We ran r2SCAN+rVV10 on initially bare Nb(110), after adsorbing 4.3 Br per nm² (0.92 nm² cell) (remark: from a provisional projection) and found that its mean Br-Nb ICOHP (added Br bonded to 3 Nb) is -2.08 eV and its mean Br-Nb bond order ICOBI (added Br bonded to 3 Nb) is 0.33.